Simulation summary

1. amorphous Ga-Zn oxide (Ga:Zn = 5:1), O vacancy (charge +1; the missing O was bonded to 2 Ga and 1 Zn; nearest metals Ga at 1.8 Å, Zn at 2.0 Å, Ga at 2.7 Å, Ga at 3.2 Å and Ga at 3.7 Å): LAK on r²SCAN geometries (remark: not checked against measurements; a learned potential made the glass; this form is never the stable one in HSE06) In, Ga and H hyperfine-induced ESR width (SD of the full spectrum about its centre) 105.7 mT, standard deviation σ of the entire In, Ga and H hyperfine pattern in ESR after removing the nucleus with the largest contribution 2.5 mT, spin participation ratio (as a fraction of a cell of about 170 atoms) 0.031